B3LYP-D4/C-PCM predicts that the first intermediate in the aqueous cleavage of the Sn-N bond of SnF3-NHSn(OH)3 (a cluster model of the oxidised surface of a nitride of Sn) by H2O2 (keeping its O-O bond) (3 further explicit waters, etchant at 1 mol/L, a path on which the metal first binds the new group; at this point: with the bond whole and a new group other than water on the metal) has a length of the Sn–N bond to the leaving group of 2.164 Å.